Simulation summary

compound	case	functional	remark	shortest Cl-Zn bond length between adsorbate and surface [Å]	largest-magnitude change in Si-Cl bond length on adsorption (signed) [Å]	largest-magnitude change in Si-C bond length on adsorption (signed) [Å]
SiMe3Cl adsorbed on bare wurtzite ZnO(10-10)	undissociated, 0.75 molecules/nm²	r2SCAN+rVV10	at best metastable, as a reacted form is lower in r2SCAN+rVV10	2.49	0.051	-0.013